{"formula": "inverse spinel SnCd2O4", "sg": "Imma, No. 74", "xc": "DFT (PBE)", "calculated density [g/cm3]": 6.591, "average nearest-neighbor distance ⟨dNN⟩ [Å]": 2.146, "lattice parameter a [Å]": 6.529, "b-axis lattice constant [Å]": 6.571, "lattice constant c [Å]": 9.573, "minimum pair distance r_min around Sn sites [Å]": 2.064}
{"formula": "BiCl3", "sg": "C2/m, No. 12", "xc": "PBE+D3(BJ)", "calculated density [g/cm3]": 4.170, "average nearest-neighbor distance ⟨dNN⟩ [Å]": 2.738, "lattice parameter a [Å]": 6.974, "b-axis lattice constant [Å]": 12.05, "lattice constant c [Å]": 6.405, "lattice angle β of the conventional cell [deg]": 111.1, "experiment": "BiCl3 (phase not stated): density = 4.75 g/cm³ (298 K)"}